Simulation summary

Calculations on Cs4PtPd in R-3m with PBE (remark: doubtful) yield a direction-averaged hole mass m$_{h}$ (harmonic mean) of 2.835 m_0.
With PBEsol, we obtain for Te2Ta2O9 in Fdd2 (remark: doubtful) a direction-averaged hole mass m$_{h}$ (harmonic mean) of 1.418 m_0.
Calculations on Be2 Cd3 Se6 Zn1 in P1, #1 with PBEsol yield a direction-averaged hole mass m$_{h}$ (harmonic mean) of 0.271 m_0.
With non-SCC DFTB+LJ (tight binding), we obtain for h-BN in P63/mmc (-1% biaxial strain in the (0001) plane) (remark: doubtful) a direction-averaged hole mass m$_{h}$ (harmonic mean) of 0.912 m_0.
Calculations on W3MoSe8 in Imm2 (+1% biaxial strain in the (001) plane) with GFN1-xTB (tight binding) yield a direction-averaged hole mass m$_{h}$ (harmonic mean) of 0.862 m_0, a ΔE vs. the undeformed cell of 1.489 meV/atom and a half-trace of the in-plane stress tensor (compression negative) of 1.208 GPa.
Calculations on LaLuAl2O6 in Pmma (Pmma order with 67% unlike pairs) with PBE+D3(BJ) (remark: doubtful) yield a direction-averaged hole mass m$_{h}$ (harmonic mean) of 1.473 m_0.
Calculations on ordered Mo$_{0.75}$W$_{0.25}$S$_{2}$ in Imm2, #44 with rev-vdW-DF2 yield a direction-averaged hole mass m$_{h}$ (harmonic mean) of 0.762 m_0.
Calculations on Al4 N6 Sc1 Y1 in Cm, #8 ((001) biaxial strain, ε$_{∥}$ = +1.5%, ε$_{⊥}$ = 0) with SCAN yield a direction-averaged hole mass m$_{h}$ (harmonic mean) of 0.490 m_0.
Calculations on C3 Si2 in I$\bar{4}$m2, #119 (+1.2% uniaxial deformation along [001]) with PBEsol yield a direction-averaged hole mass m$_{h}$ (harmonic mean) of 0.550 m_0, a ΔE vs. the undeformed cell of 1.717 meV/atom and an applied uniaxial stress (σ > 0 for tension) of 5.134 GPa.
Calculations on NaCuI2 in R-3m with PBEsol yield a direction-averaged hole mass m$_{h}$ (harmonic mean) of 0.957 m_0.
With PBE, we obtain for a 2D sheet of ordered Ge$_{0.5}$Sn$_{0.5}$Se$_{2}$ (+1.6% in-plane biaxial strain) a direction-averaged hole mass m$_{h}$ (harmonic mean) of 0.388 m_0, a ΔE vs. the undeformed cell of 4.970 meV/atom and an avg. in-plane σ$_{2D}$ (tension > 0) of 1.206 N/m.
With LAK, we obtain for As2 Cd1 Ti1 in R3m, #160 (remark: doubtful) a direction-averaged hole mass m$_{h}$ (harmonic mean) of 0.675 m_0.
With PBEsol, we obtain for 24R-ZnS (+2% uniaxial deformation along [0001], cell otherwise fixed) a direction-averaged hole mass m$_{h}$ (harmonic mean) of 0.400 m_0, a ΔE vs. the undeformed cell of 3.069 meV/atom and an applied uniaxial stress (σ > 0 for tension) of 2.805 GPa. In the lab, unstrained ZnS (phase not stated) shows a hole mass of 0.58 m_e (300 K, zincblende and wurtzite not distinguished).
Calculations on Al4PAs2Sb in Amm2 with PBE+D3(BJ) yield a direction-averaged hole mass m$_{h}$ (harmonic mean) of 0.240 m_0.
Calculations on Ge2 Sb1 Te5 Y1 in P3m1, #156 (at 4 GPa) with GLLB-SC yield a direction-averaged hole mass m$_{h}$ (harmonic mean) of 0.073 m_0.
Calculations on ordered AlAs$_{0.5}$Sb$_{0.5}$ in P$\bar{4}$m2, #115 with r2SCAN yield a direction-averaged hole mass m$_{h}$ (harmonic mean) of 0.221 m_0, a modulus of rigidity (Hill average) of 37.86 GPa, an E$_{VRH}$ of 95.00 GPa, a C$_{11}$ of 122.1 GPa and a C$_{12}$ of 24.47 GPa.